vdW-DF-C09 gives Al$_6$CuPt$_3$Ti$_2$ [Cmmm, #65] a formation enthalpy of -0.66 eV/atom.

GGA-PBEsol predicts that Mn$_3$Si [Pm$\bar{3}$n, #223] (non-spin-polarized) has a unit-cell edge length a of 4.403 angstrom, a density ρ of 7.503 g/cc and an average nearest-neighbor distance of 2.267 angstrom. Measurements on Mn3Si (Fm-3m) find a density of 6.72 g/cm³.

SG4 predicts that SrLa2SnO6 [R-3] has a mean atomic volume of 15.6 Å^3/atom.

HSE06 predicts that S$_3$Se$_2$TeZn$_6$ [R3m, #160] has a calculated VBM–CBM gap of 1.27 eV.

r²SCAN predicts that ordered In$_{0.8}$Al$_{0.2}$P$_{0.2}$Sb$_{0.8}$ [R3m, #160] has a formation enthalpy of -0.25 eV/atom.

PET-OMAD-S (machine-learned potential) gives ordered Zn$_{0.5}$Mg$_{0.5}$Se [Cm, #8] (Cm configuration) a formation enthalpy of -0.93 eV/atom.

SCAN gives C$_6$Si$_3$Ti$_2$W [P3m1, #156] a calculated VBM–CBM gap of 0.00 eV.

GGA-PBEsol gives AgCuHgSnTe$_4$ [I$\bar{4}$, #82] (+3% axial strain in the [100] direction) an elastic strain energy of 2.521 meV/atom and an axial stress under uniaxial loading (tensile positive) of 0.882 GPa.

HSE06 gives BaO$_3$Sr$_3$ [Imm2, #44] (+1% biaxial strain in (001), no Poisson relaxation) a calculated lowest direct bandgap of 0.604 eV.

GGA-PBEsol gives Cs2RhCl5 [P4/mmm] a mean density of states in a window of roughly ±0.2 eV centred on E$_F$ of 0.986 states/eV per atom and a maximum atom-resolved spin moment of 0.101 Bohr magnetons.

r²SCAN predicts that AgCuSeO4 [I-4] (on the lattice of AgCuSO4) has a reflectance at 589 nm of 15.72 %, a refractive index at a wavelength of 589 nm of 1.901, an Im(ñ) at 589 nm of 0.778, a refractive index at a wavelength of 193 nm of 1.751 and an Im(ñ) at 193 nm of 0.885.

GGA-PBEsol gives SrGeSb2O8 [C2/m] a lowest optical phonon frequency at Γ (imaginary shown as negative) of -60.92 cm^-1, a mean high-frequency relative permittivity of 3.961 and a long-wavelength refractive index n$_∞$ averaged over polarisation directions of 1.990.

HSE06+D3 gives CIN [P4/nmm, #129] (in the unit cell of CBrN) a calculated lowest direct bandgap of 5.737 eV and a harmonic mean of the directional hole effective masses of 1.393 m_e.

MN15-L gives C$_4$Si$_3$Ti [Amm2, #38] (remark: doubtful) a harmonic mean of the directional hole effective masses of 2.070 m_e.

WC gives Co4Si [I4/m] (spins 120° spiral) a maximum atom-resolved spin moment of 0.002 Bohr magnetons and a total energy relative to the calculation initialised with parallel magnetic moments of 30.54 meV per Co atom.

HISS gives MnO$_8$Ta$_3$ [Cm, #8] (in the unit cell of V$_3$MnO$_8$) a total magnetic moment per atom of 0.33 μB per atom.